Q: What does r²SCAN+rVV10 give for trigonal Cu₂Mg₈S₉ [#162]?
A: The volume is 17.2 Å³ per atom.